DFT results

formula  symmetry  system  functional  remark  isotropic ⁶⁹Ga hyperfine coupling a [MHz]  axial ⁶⁹Ga hyperfine coupling b (A∥ = a + 2b) [MHz]
zinc-blende GaP  F-43m  Li on Ga's site, charge -1, spin 1/2, about C3v symmetry, nucleus: Ga with 4 P at 2.36 to 2.37 Å, 4.39 Å from the atom with the most spin, mean of 3 alike  DD-PBE0 on HSE06 geometries  the isotropic part lacks core polarization  -12.5  -0.32
wurtzite GaN  P63mc  Ir on Ga's site, charge +1, spin 1/2, about Cs symmetry, nucleus: Ga with 4 N at 1.94 to 1.98 Å, 3.26 Å from the atom with the most spin, mean of 2 alike  DD-PBE0 on HSE06 geometries  the isotropic part lacks core polarization  37.5  2.77